Computed values

## InAsSe [Pnma]
r2SCAN+rVV10 shifted to the HSE06 gap results
n(0): 3.12
high-frequency relative permittivity: 9.72
refractive index at 589 nm: 3.49
long-wavelength birefringence: 0.090
birefringence value (Δn) at λ = 589 nm: 0.654
photon energy hν at the 1 per micron onset of direct absorption: 1.31 eV

## InNbRh2 [Fm-3m]
r2SCAN results
Curie temperature: 149 K
magnetic transition temperature from mean-field theory (MFT): 179 K
Weiss temperature: 179 K
magnon bandwidth: 387 meV

## Au2Ag2Cu7 [P-1]
r2SCAN results
mean net atomic charge of Cu from Bader analysis: 0.14 e
mean net atomic charge of Ag from Bader analysis: 0.00 e
mean net atomic charge of Au from Bader analysis: -0.50 e

## MnMg4Se5 [Cm]
r2SCAN+rVV10 results
E(VB) − E(VB−1) in the spin channel of the valence-band maximum: 0.00 eV

## Ru7Ti4Sb6 [Im-3m]
r2SCAN results
mean Ti Bader volume: 11.3 Å^3
mean Ru Bader volume: 18.1 Å^3
mean Sb Bader volume: 20.3 Å^3

## RhMn2S6 [C2/m]
HSE06 results
calculated E_gap: 0.00 eV

## KMgSbTe3 [P21/m]
r2SCAN+rVV10 results
electron effective mass m*: 0.26 mₑ

## CoLaB [P4/nmm]
r2SCAN+rVV10 results
G-modulus: 43.8 GPa
Young's modulus: 108 GPa
lateral contraction ratio ν: 0.23
crystal density: 6.51 g cm⁻³
inverse volume compressibility: 59.1 GPa
A_U: 2.5

## RuWB [Pnma]
r2SCAN results
optical dielectric constant (real part, 633 nm): 8.8
optical dielectric constant (imaginary part, 633 nm): 31

## Pd2La3Si3 [Cmcm]
r2SCAN results
imaginary dielectric function ε_2 (interband only) at 3 eV: 11
imaginary dielectric function ε_2 (interband only) at 5 eV: 8.6

## TlCdLa [P6_3/mmc]
r2SCAN results
N(E_F): 0.49 per eV per atom

## Mg15Hf [P-6m2]
r2SCAN results
minimum magnesium–hafnium bond distance d_min: 3.10 angstrom
distance between nearest magnesium atoms: 3.12 angstrom